First-principles data

HSE06 on r2SCAN geometries gives an H that isn't a hydroxyl's at interstitial H (charge 0; with a neutral H atom or a hole on O) in indium zinc oxide (amorphous, 1 In per 5 Zn) (remark: a learned potential made the glass; such forms are almost never the stable ones; some sites aren't minima in HSE06; some sites ionize in HSE06) an isotropic part of the hydrogen-1 hyperfine tensor averaged over 10 sites of 740 MHz, a min a_iso(¹H) over 10 sites of 412 MHz, a max. a_iso(¹H) over 10 sites of 991 MHz and a standard deviation (1σ) of the ¹H isotropic hyperfine coupling constant over 10 sites of 165 MHz. LAK on r2SCAN geometries gives an H atom (neighbours Zn at 1.78 Å (which has 4 O), Zn at 1.81 Å (3 O), Zn at 1.98 Å (4 O); nearest O at 2.46 and 2.54 Å) at interstitial H (charge 0; as H on metal; nearest metals Zn at 1.8 Å, Zn at 1.8 Å, Zn at 2.0 Å, Zn at 2.6 Å and Ga at 2.8 Å) in gallium zinc oxide (amorphous, 1 Ga per 2 Zn) (remark: a learned potential made the glass; the structure isn't a minimum in HSE06; this form is never the stable one in HSE06) an isotropic part of the ¹H hyperfine tensor of 553 MHz, a ¹H hyperfine interaction along the principal axis of weakest coupling of 552 MHz, a ¹H A-tensor principal value (middle by absolute value) of 553 MHz and a strongest principal hyperfine coupling to the hydrogen-1 nucleus of 555 MHz. r²SCAN gives an H atom (neighbours Zn at 1.74 Å (which has 4 O), In at 2.06 Å (5 O); nearest O at 2.33 and 2.42 Å) with the most spin in its sphere at interstitial H (charge 0; as H on metal; nearest metals Zn at 1.7 Å, In at 2.1 Å, Ga at 2.7 Å, Zn at 2.8 Å and Ga at 3.0 Å) in melt-quenched amorphous InGaZnO4 (quench rate 270 K/ps) (remark: a learned potential made the glass; the structure isn't a minimum in HSE06; this form is never the stable one in HSE06) an isotropic part of the ¹H hyperfine tensor of 718 MHz, a ¹H hyperfine interaction along the principal axis of weakest coupling of 715 MHz, a ¹H A-tensor principal value (middle by absolute value) of 717 MHz and a strongest principal hyperfine coupling to the hydrogen-1 nucleus of 722 MHz. HSE06 on r2SCAN geometries predicts that an H that isn't a hydroxyl's at interstitial H (charge 0; with a neutral H atom or a hole on O) in amorphous In-Ga-Zn oxide (In:Ga:Zn = 2:1:3) (remark: a learned potential made the glass; such forms are almost never the stable ones; most sites ionize in HSE06) has an isotropic part of the hydrogen-1 hyperfine tensor averaged over 4 sites of 732 MHz, a min a_iso(¹H) over 4 sites of 563 MHz, a max. a_iso(¹H) over 4 sites of 1000 MHz and a standard deviation (1σ) of the ¹H isotropic hyperfine coupling constant over 4 sites of 210 MHz. LAK on r2SCAN geometries predicts that an H atom (neighbours Ga at 1.61 Å (which has 3 O); nearest O at 2.63 and 2.90 Å) at an O vacancy holding one H (charge 0; as H on metal; the missing O was bonded to 1 In, 1 Ga and 2 Zn; nearest metals Ga at 1.8 Å, Zn at 2.3 Å, In at 2.5 Å, Zn at 2.5 Å and Ga at 3.4 Å) in a-InGaZnO (In:Ga:Zn = 1:1:2) (remark: not checked against measurements; a learned potential made the glass; this form is never the stable one in HSE06) has an isotropic part of the ¹H hyperfine tensor of 36.9 MHz, a ¹H hyperfine interaction along the principal axis of weakest coupling of 29.5 MHz, a ¹H A-tensor principal value (middle by absolute value) of 30.1 MHz and a strongest principal hyperfine coupling to the hydrogen-1 nucleus of 51.1 MHz. r²SCAN predicts that an H atom (neighbours Zn at 1.71 Å (which has 4 O), Zn at 1.72 Å (4 O); nearest O at 2.43 and 2.46 Å) with the most spin in its sphere at interstitial H (charge 0; as H on metal; nearest metals Zn at 1.7 Å, Zn at 1.7 Å, Ga at 2.5 Å, Zn at 2.9 Å and In at 3.4 Å) in a-InGaZnO (In:Ga:Zn = 1:3:6) (remark: a learned potential made the glass; the structure isn't a minimum in HSE06; this form is never the stable one in HSE06) has an isotropic part of the ¹H hyperfine tensor of 730 MHz, a ¹H hyperfine interaction along the principal axis of weakest coupling of 728 MHz, a ¹H A-tensor principal value (middle by absolute value) of 730 MHz and a strongest principal hyperfine coupling to the hydrogen-1 nucleus of 732 MHz. r²SCAN predicts that an H atom (neighbours Zn at 1.67 Å (which has 3 O), Zn at 1.70 Å (4 O); nearest O at 2.57 and 2.63 Å) at interstitial H (charge 0; as H on metal; nearest metals Zn at 1.7 Å, Zn at 1.7 Å, Zn at 3.3 Å, Ga at 3.4 Å and In at 3.5 Å) in a-InGaZnO (In:Ga:Zn = 1:1:4) (remark: a learned potential made the glass; the structure isn't a minimum in HSE06; this form is never the stable one in HSE06) has an isotropic part of the ¹H hyperfine tensor of 432 MHz, a ¹H hyperfine interaction along the principal axis of weakest coupling of 430 MHz, a ¹H A-tensor principal value (middle by absolute value) of 431 MHz and a strongest principal hyperfine coupling to the hydrogen-1 nucleus of 433 MHz. r²SCAN gives an H atom (neighbours Ga at 1.75 Å (which has 3 O); nearest O at 2.58 and 2.80 Å; H at 0.936 Å) at an O vacancy holding two H (charge +1; as H2; the missing O was bonded to 1 In and 2 Ga; nearest metals Ga at 1.9 Å, Ga at 2.2 Å, In at 2.4 Å, Ga at 3.3 Å and Ga at 3.6 Å) in indium gallium oxide (amorphous, 1 In per 5 Ga) (remark: not checked against measurements; a learned potential made the glass; this form is never the stable one in HSE06) an isotropic part of the ¹H hyperfine tensor of 177 MHz, a ¹H hyperfine interaction along the principal axis of weakest coupling of 158 MHz, a ¹H A-tensor principal value (middle by absolute value) of 158 MHz and a strongest principal hyperfine coupling to the hydrogen-1 nucleus of 216 MHz. HSE06 on r2SCAN geometries predicts that an H atom (neighbours Zn at 1.78 Å (which has 4 O); nearest O at 2.42 and 2.43 Å) with the most spin in its sphere at interstitial H (charge 0; as H on metal; nearest metals Zn at 1.8 Å, Ga at 2.5 Å, Ga at 2.9 Å, Ga at 3.0 Å and Ga at 3.1 Å) in a-InGaZnO (In:Ga:Zn = 1:2:1) (remark: a learned potential made the glass; this form is never the stable one in HSE06) has an isotropic part of the ¹H hyperfine tensor of 1173 MHz, a ¹H hyperfine interaction along the principal axis of weakest coupling of 1170 MHz, a ¹H A-tensor principal value (middle by absolute value) of 1171 MHz and a strongest principal hyperfine coupling to the hydrogen-1 nucleus of 1178 MHz. r²SCAN gives an H atom (neighbours Zn at 2.03 Å (which has 4 O), Zn at 2.06 Å (4 O); nearest O at 2.22 and 2.51 Å) with the most spin in its sphere at interstitial H (charge 0; as H on metal; nearest metals Zn at 2.0 Å, Zn at 2.1 Å, Ga at 2.8 Å, Zn at 2.9 Å and Ga at 3.0 Å) in a-InGaZnO (In:Ga:Zn = 2:2:1) (remark: a learned potential made the glass; this form is never the stable one in HSE06) an isotropic part of the ¹H hyperfine tensor of 1174 MHz, a ¹H hyperfine interaction along the principal axis of weakest coupling of 1171 MHz, a ¹H A-tensor principal value (middle by absolute value) of 1175 MHz and a strongest principal hyperfine coupling to the hydrogen-1 nucleus of 1177 MHz. HSE06 on r2SCAN geometries predicts that an H atom (neighbours Zn at 1.80 Å (which has 4 O), In at 2.29 Å (5 O), In at 2.41 Å (4 O); nearest O at 2.33 and 2.47 Å) with the most spin in its sphere at an O vacancy holding two H (charge +1; as two H on metals; the missing O was bonded to 3 In and 1 Zn; nearest metals In at 2.2 Å, In at 2.2 Å, In at 2.5 Å, Zn at 2.6 Å and In at 3.3 Å) in amorphous In-Zn oxide (In:Zn = 2:1) (remark: a learned potential made the glass; the structure isn't a minimum in HSE06; this form is never the stable one in HSE06) has an isotropic part of the ¹H hyperfine tensor of 904 MHz, a ¹H hyperfine interaction along the principal axis of weakest coupling of 902 MHz, a ¹H A-tensor principal value (middle by absolute value) of 905 MHz and a strongest principal hyperfine coupling to the hydrogen-1 nucleus of 906 MHz. HSE06 on r2SCAN geometries gives an H atom (neighbours Zn at 1.93 Å (which has 4 O), Ga at 2.16 Å (4 O); nearest O at 2.29 and 2.40 Å) with the most spin in its sphere at interstitial H (charge 0; as H on metal; nearest metals Zn at 1.9 Å, Ga at 2.2 Å, Ga at 2.8 Å, Ga at 2.9 Å and Ga at 3.0 Å) in gallium zinc oxide (amorphous, 5 Ga per 1 Zn) (remark: a learned potential made the glass; this form is never the stable one in HSE06) an isotropic part of the ¹H hyperfine tensor of 1204 MHz, a ¹H hyperfine interaction along the principal axis of weakest coupling of 1199 MHz, a ¹H A-tensor principal value (middle by absolute value) of 1203 MHz and a strongest principal hyperfine coupling to the hydrogen-1 nucleus of 1210 MHz. r²SCAN predicts that an H atom (neighbours Zn at 1.75 Å (which has 4 O), Zn at 1.82 Å (3 O); nearest O at 2.33 and 2.44 Å) with the most spin in its sphere at interstitial H (charge 0; as H on metal; nearest metals Zn at 1.7 Å, Zn at 1.8 Å, In at 2.9 Å, In at 3.3 Å and In at 3.5 Å) in a-InGaZnO (In:Ga:Zn = 2:1:2) (remark: a learned potential made the glass; the structure isn't a minimum in HSE06; this form is never the stable one in HSE06) has an isotropic part of the ¹H hyperfine tensor of 749 MHz, a ¹H hyperfine interaction along the principal axis of weakest coupling of 746 MHz, a ¹H A-tensor principal value (middle by absolute value) of 748 MHz and a strongest principal hyperfine coupling to the hydrogen-1 nucleus of 753 MHz. HSE06 on r2SCAN geometries gives an H that isn't a hydroxyl's at an O vacancy holding one H (charge 0; with one electron trapped on metals) in gallium zinc oxide (amorphous, 2 Ga per 1 Zn) (remark: not checked against measurements; a learned potential made the glass; such forms are almost never the stable ones; some sites may ionize in a larger cell) an isotropic part of the hydrogen-1 hyperfine tensor averaged over 14 sites of 47 MHz, a min a_iso(¹H) over 14 sites of 1 MHz, a max. a_iso(¹H) over 14 sites of 138 MHz, a standard deviation (1σ) of the ¹H isotropic hyperfine coupling constant over 14 sites of 50 MHz, an isotropic ¹H hyperfine coupling (mean over the 6 sites where it's bonded to 2 Ga) of 75 MHz and an isotropic ¹H hyperfine coupling (mean over the 7 sites where it's bonded to 1 Ga and 1 Zn) of 24 MHz. LAK on r2SCAN geometries gives an H atom (neighbours Ga at 1.56 Å (which has 2 O), Ga at 1.96 Å (4 O); nearest O at 2.30 and 2.50 Å) at an O vacancy holding one H (charge 0; as H on metal; the missing O was bonded to 1 Ga and 2 Zn; nearest metals Ga at 1.6 Å, Zn at 1.7 Å, Zn at 2.3 Å, Ga at 3.2 Å and Ga at 3.4 Å) in amorphous Ga-Zn oxide (Ga:Zn = 1:1) (remark: not checked against measurements; a learned potential made the glass; this form is never the stable one in HSE06) an isotropic part of the ¹H hyperfine tensor of 143 MHz, a ¹H hyperfine interaction along the principal axis of weakest coupling of 141 MHz, a ¹H A-tensor principal value (middle by absolute value) of 142 MHz and a strongest principal hyperfine coupling to the hydrogen-1 nucleus of 146 MHz. r²SCAN predicts that an H atom (neighbours Zn at 1.70 Å (which has 3 O), In at 2.03 Å (5 O); nearest O at 2.49 and 2.59 Å; H at 1.84 Å) at an O vacancy holding two H (charge +1; as two H on metals; the missing O was bonded to 2 In and 2 Zn; nearest metals Zn at 1.8 Å, Zn at 2.4 Å, In at 2.5 Å, In at 2.6 Å and Zn at 2.7 Å) in amorphous In-Zn oxide (In:Zn = 1:3) (remark: a learned potential made the glass; the structure isn't a minimum in HSE06; this form is never the stable one in HSE06) has an isotropic part of the ¹H hyperfine tensor of 521 MHz, a ¹H hyperfine interaction along the principal axis of weakest coupling of 518 MHz, a ¹H A-tensor principal value (middle by absolute value) of 522 MHz and a strongest principal hyperfine coupling to the hydrogen-1 nucleus of 524 MHz. LAK on r2SCAN geometries predicts that an H atom (neighbours Ga at 2.11 Å (which has 4 O); nearest O at 2.28 and 2.28 Å) with the most spin in its sphere at interstitial H (charge 0; as H on metal; nearest metals Ga at 2.1 Å, Ga at 2.5 Å, In at 2.5 Å, Ga at 2.6 Å and Ga at 3.1 Å) in indium gallium oxide (amorphous, 1 In per 2 Ga) (remark: a learned potential made the glass; this form is never the stable one in HSE06) has an isotropic part of the ¹H hyperfine tensor of 1259 MHz, a ¹H hyperfine interaction along the principal axis of weakest coupling of 1252 MHz, a ¹H A-tensor principal value (middle by absolute value) of 1261 MHz and a strongest principal hyperfine coupling to the hydrogen-1 nucleus of 1262 MHz. r²SCAN predicts that an H atom (neighbours In at 2.12 Å (which has 6 O); nearest O at 1.87 and 2.76 Å) with the most spin in its sphere at interstitial H (charge 0; as H on metal; nearest metals In at 2.1 Å, Ga at 2.7 Å, In at 2.8 Å, In at 3.2 Å and Ga at 3.2 Å) in indium gallium oxide (amorphous, 2 In per 1 Ga) (remark: a learned potential made the glass; the structure isn't a minimum in HSE06; this form is never the stable one in HSE06) has an isotropic part of the ¹H hyperfine tensor of 995 MHz, a ¹H hyperfine interaction along the principal axis of weakest coupling of 990 MHz, a ¹H A-tensor principal value (middle by absolute value) of 995 MHz and a strongest principal hyperfine coupling to the hydrogen-1 nucleus of 1000 MHz. LAK on r2SCAN geometries gives an H atom (neighbours Zn at 1.71 Å (which has 3 O), Zn at 1.72 Å (3 O); nearest O at 2.60 and 2.62 Å) at an O vacancy holding one H (charge 0; as H on metal; the missing O was bonded to 1 Ga and 3 Zn; nearest metals Ga at 1.7 Å, Zn at 2.0 Å, Zn at 2.0 Å, Zn at 2.2 Å and Zn at 3.1 Å) in amorphous Ga-Zn oxide (Ga:Zn = 1:5) (remark: not checked against measurements; a learned potential made the glass; this form is never the stable one in HSE06) an isotropic part of the ¹H hyperfine tensor of 79.4 MHz, a ¹H hyperfine interaction along the principal axis of weakest coupling of 76.1 MHz, a ¹H A-tensor principal value (middle by absolute value) of 76.2 MHz and a strongest principal hyperfine coupling to the hydrogen-1 nucleus of 85.8 MHz. HSE06 on r2SCAN geometries gives an H atom (neighbours Zn at 1.77 Å (which has 3 O), In at 1.95 Å (5 O); nearest O at 2.74 and 2.82 Å; H at 1.74 Å) at an O vacancy holding two H (charge +1; as two H on metals; the missing O was bonded to 4 In and 1 Zn; nearest metals Zn at 1.9 Å, In at 2.4 Å, In at 2.6 Å, In at 2.8 Å and In at 2.8 Å) in indium zinc oxide (amorphous, 5 In per 1 Zn) (remark: a learned potential made the glass; the structure isn't a minimum in HSE06; this form is never the stable one in HSE06) an isotropic part of the ¹H hyperfine tensor of 423 MHz, a ¹H hyperfine interaction along the principal axis of weakest coupling of 420 MHz, a ¹H A-tensor principal value (middle by absolute value) of 422 MHz and a strongest principal hyperfine coupling to the hydrogen-1 nucleus of 429 MHz. r²SCAN predicts that an H that isn't a hydroxyl's at an O vacancy holding one H (charge 0; with one electron trapped on metals) in indium gallium oxide (amorphous, 1 In per 1 Ga) (remark: not checked against measurements; a learned potential made the glass; such forms are almost never the stable ones; some sites may ionize in a larger cell) has an isotropic part of the hydrogen-1 hyperfine tensor averaged over 5 sites of 18 MHz, a min a_iso(¹H) over 5 sites of 8 MHz, a max. a_iso(¹H) over 5 sites of 38 MHz and a standard deviation (1σ) of the ¹H isotropic hyperfine coupling constant over 5 sites of 11 MHz. r²SCAN predicts that an H atom (neighbours Zn at 1.77 Å (which has 3 O), Zn at 1.78 Å (5 O), Zn at 1.80 Å (5 O); nearest O at 2.40 and 2.46 Å) at interstitial H (charge 0; as H on metal; nearest metals Zn at 1.8 Å, Zn at 1.8 Å, Zn at 1.8 Å, In at 2.9 Å and Zn at 3.3 Å) in a-InGaZnO (In:Ga:Zn = 5:1:6) (remark: a learned potential made the glass; the structure isn't a minimum in HSE06; this form is never the stable one in HSE06) has an isotropic part of the ¹H hyperfine tensor of 425 MHz, a ¹H hyperfine interaction along the principal axis of weakest coupling of 424 MHz, a ¹H A-tensor principal value (middle by absolute value) of 425 MHz and a strongest principal hyperfine coupling to the hydrogen-1 nucleus of 425 MHz. HSE06 on r2SCAN geometries gives an H atom (neighbours In at 1.84 Å (which has 5 O), In at 1.96 Å (4 O); nearest O at 2.79 and 2.80 Å) at an O vacancy holding one H (charge 0; as H on metal; the missing O was bonded to 3 In; nearest metals In at 2.0 Å, In at 2.1 Å, In at 2.1 Å, Ga at 3.5 Å and In at 3.8 Å) in a-InGaZnO (In:Ga:Zn = 3:1:1) (remark: not checked against measurements; a learned potential made the glass; it may ionize in a larger cell; this form is never the stable one in HSE06) an isotropic part of the ¹H hyperfine tensor of 94 MHz, a ¹H hyperfine interaction along the principal axis of weakest coupling of 90.0 MHz, a ¹H A-tensor principal value (middle by absolute value) of 92.0 MHz and a strongest principal hyperfine coupling to the hydrogen-1 nucleus of 99.0 MHz. r²SCAN gives an H atom (neighbours Ga at 1.66 Å (which has 3 O), In at 2.40 Å (4 O); nearest O at 2.79 and 2.80 Å) at an O vacancy holding one H (charge 0; as H on metal; the missing O was bonded to 2 In, 1 Ga and 1 Zn; nearest metals Ga at 1.9 Å, In at 2.4 Å, Zn at 2.5 Å, In at 2.6 Å and In at 3.6 Å) in a-InGaZnO (In:Ga:Zn = 3:2:1) (remark: not checked against measurements; a learned potential made the glass; it may ionize in a larger cell; this form is never the stable one in HSE06) an isotropic part of the ¹H hyperfine tensor of 131 MHz, a ¹H hyperfine interaction along the principal axis of weakest coupling of 127 MHz, a ¹H A-tensor principal value (middle by absolute value) of 128 MHz and a strongest principal hyperfine coupling to the hydrogen-1 nucleus of 136 MHz. HSE06 on r2SCAN geometries predicts that an H atom (neighbours Zn at 1.77 Å (which has 4 O), Zn at 1.81 Å (5 O), Zn at 1.94 Å (4 O); nearest O at 2.25 and 2.30 Å) with the most spin in its sphere at interstitial H (charge 0; as H on metal; nearest metals Zn at 1.8 Å, Zn at 1.8 Å, Zn at 1.9 Å, Zn at 2.8 Å and In at 3.2 Å) in amorphous In-Zn oxide (In:Zn = 1:2) (remark: a learned potential made the glass; this form is never the stable one in HSE06) has an isotropic part of the ¹H hyperfine tensor of 848 MHz, a ¹H hyperfine interaction along the principal axis of weakest coupling of 846 MHz, a ¹H A-tensor principal value (middle by absolute value) of 848 MHz and a strongest principal hyperfine coupling to the hydrogen-1 nucleus of 850 MHz. r²SCAN gives an H atom (no metal; nearest O at 2.28 and 2.31 Å) with the most spin in its sphere at interstitial H (charge 0; as unbonded H; nearest metals Ga at 2.4 Å, Ga at 2.4 Å, Ga at 2.5 Å, Ga at 2.7 Å and Ga at 3.0 Å) in amorphous Ga2O3 (remark: a learned potential made the glass; this form is never the stable one in HSE06) an isotropic part of the ¹H hyperfine tensor of 1308 MHz, a ¹H hyperfine interaction along the principal axis of weakest coupling of 1301 MHz, a ¹H A-tensor principal value (middle by absolute value) of 1310 MHz and a strongest principal hyperfine coupling to the hydrogen-1 nucleus of 1313 MHz. HSE06 on r2SCAN geometries gives an H atom (neighbours Zn at 1.63 Å (which has 3 O), Zn at 1.87 Å (4 O), In at 2.42 Å (5 O); nearest O at 2.20 and 2.65 Å) at interstitial H (charge 0; as H on metal; nearest metals Zn at 1.6 Å, Zn at 1.9 Å, In at 2.4 Å, Zn at 3.1 Å and Zn at 3.2 Å) in indium zinc oxide (amorphous, 1 In per 1 Zn) (remark: a learned potential made the glass; the structure isn't a minimum in HSE06; this form is never the stable one in HSE06) an isotropic part of the ¹H hyperfine tensor of 615 MHz, a ¹H hyperfine interaction along the principal axis of weakest coupling of 614 MHz, a ¹H A-tensor principal value (middle by absolute value) of 615 MHz and a strongest principal hyperfine coupling to the hydrogen-1 nucleus of 617 MHz.